{"formula": "20 µm thick 3C-Ga3InN4 layer doped at 2 × 10¹⁵ cm⁻³", "xc": "Golden-rule ionisation rates on PBE orbitals with energies corrected to HSE06", "hole impact-ionization threshold Eth [eV]": 3.21}
{"formula": "20 µm of 2H-AlGaN2, doped to 4e15 cm⁻³", "xc": "Golden-rule ionisation rates on PBE orbitals with energies corrected to HSE06", "hole impact-ionization threshold Eth [eV]": 5.57}
{"formula": "40 µm thick 3C-GaN layer doped at 2 × 10¹⁵ cm⁻³", "xc": "Golden-rule ionisation rates on PBE orbitals with energies corrected to HSE06", "hole impact-ionization threshold Eth [eV]": 4.15}
{"formula": "21 µm thick 3C-C layer with a doping concentration of 2 × 10¹⁵ cm⁻³", "xc": "Golden-rule ionisation rates on PBE orbitals with energies corrected to HSE06", "hole impact-ionization threshold Eth [eV]": 7.74}
{"formula": "20 µm thick 3C-AlGaN2 layer doped at 4 × 10¹⁵ cm⁻³", "xc": "Golden-rule ionisation rates on PBE orbitals with energies corrected to HSE06", "hole impact-ionization threshold Eth [eV]": 5.27}